First-principles data

formula  system  theory  P-H distance (center to ligand) [Å]  P-Cl distance [Å]  Cl-P-H angle [degrees]  H-P-H angle [degrees]
gaseous PH2Cl⁺  doublet, cation of: chlorophosphine  ωB97X-D3(BJ)  1.406  1.928  111  111